{"compound": "MgTiCu4", "space_group": "Cmmm, #65", "method": "HSE06 hybrid DFT", "remark": "without LO-TO splitting", "highest-frequency Γ mode without LO–TO splitting [cm-1]": 304}
{"compound": "Cs2TeBr4I2", "space_group": "C2/m, #12", "method": "HSE06 hybrid DFT", "calculated direct gap E_g,dir [eV]": 2.551}
{"compound": "RuGe2", "space_group": "C2/m, #12", "system": "+1% uniaxial strain along [100], other dimensions held", "method": "HSE06 hybrid DFT", "E_strained − E_unstrained [meV per atom]": 1.771, "tension-positive uniaxial stress [GPa]": 3.652}
{"compound": "CaLaPb6", "space_group": "Fm-3m, #225", "method": "r2SCAN meta-GGA", "formation energy [eV per atom]": -0.48}
{"compound": "HfV2C2N", "space_group": "P3m1, #156", "method": "DFT (PBEsol)", "cell volume per atom [Å^3/atom]": 9.8}
{"compound": "MgZrZn2", "space_group": "P4/mmm, #123", "method": "DFT-LDA", "near-Fermi-level density of states (DOS, window half-width ≈ 0.2 eV) [states/eV per atom]": 0.530, "mean magnitude of the group velocity on the Fermi surface [10⁵ m/s]": 5.035}
{"compound": "SrZrPt2", "space_group": "P4/mmm, #123", "method": "r2SCAN meta-GGA", "lattice constant a [Å]": 3.418, "lattice parameter c [Å]": 7.451, "mass per unit volume [g/cc]": 10.85, "average nearest-neighbor distance [Å]": 2.943}
{"compound": "Sr2CaPbTe4", "space_group": "P2/m, #10", "system": "+1% uniaxial strain along [001]", "method": "DFT (PBEsol)", "lowest Γ-point phonon frequency excluding acoustic modes (imaginary reported as negative) [cm-1]": 39.55, "direction-averaged optical dielectric constant": 8.145, "n_∞ (orientational average)": 2.854}
{"compound": "ordered Mg0.2Cd0.8S", "space_group": "R3m, #160", "system": "-1.2% biaxial strain in the (11-20) plane", "method": "HSE06 hybrid DFT", "lowest Γ-point phonon frequency excluding acoustic modes (imaginary reported as negative) [cm-1]": 30.79}
{"compound": "ordered MnAlSi0.75Ge0.25", "space_group": "I4mm, #107", "method": "PBEsol+DMFT", "largest local d moment surviving at long times in the paramagnet [μ_B]": 1.832, "maximum instantaneous local moment of a d shell [μ_B]": 2.505}
{"compound": "ZrAuIn", "space_group": "P63/mmc, #194", "method": "DFT (PBEsol)", "(ρλ)_ab [10⁻¹⁶ Ω m²]": 20.25, "bulk resistivity × MFP, c direction [10⁻¹⁶ Ω m²]": 24.14, "Poisson's ratio (Voigt–Reuss–Hill average)": 0.369, "aggregate compressional wave velocity V_P [km s⁻¹]": 3.937, "S-wave velocity of the polycrystalline material [km s⁻¹]": 1.795, "θ_D from the mean sound velocity [K]": 222.1}
{"compound": "stannite-type Cu2HgSiTe4", "method": "r2SCAN meta-GGA", "modulus of rigidity (Hill average) [GPa]": 24.08, "aggregate Young's modulus Y (VRH) [GPa]": 62.26, "C11 [GPa]": 74.96, "C12 [GPa]": 42.70, "C13 [GPa]": 39.61, "C33 [GPa]": 61.20}
{"compound": "Bi2OS2", "space_group": "P4/nmm, #129", "system": "-1.5% biaxial strain in the (110) plane", "method": "MACE-MPA-0+D3(BJ) (machine-learned potential)", "lowest Γ-point phonon frequency excluding acoustic modes (imaginary reported as negative) [cm-1]": 25.81}
{"compound": "Ag5In", "space_group": "P-6m2, #187", "method": "HSE06 hybrid DFT", "calculated bandgap energy [eV]": 0.00}
{"compound": "LiAgF2", "space_group": "P63/mmc, #194", "method": "DFT (PBEsol)", "lowest Γ-point phonon frequency excluding acoustic modes (imaginary reported as negative) [cm-1]": 21.12, "direction-averaged optical dielectric constant": 3.568, "n_∞ (orientational average)": 1.889, "optical anisotropy Δn (n_e − n_o)": -0.111}
{"compound": "CuAgZn2", "space_group": "Fm-3m, #225", "method": "PET-OMAD-S (machine-learned potential)", "formation energy [eV per atom]": -0.05}